First-principles data

With PBEsol, we obtain for CsRb2I3 (P-3m1) a bulk modulus K of 11 GPa.

Calculations on V2HfN (P4/nmm, #129) with PBEsol yield a bulk modulus K of 228 GPa.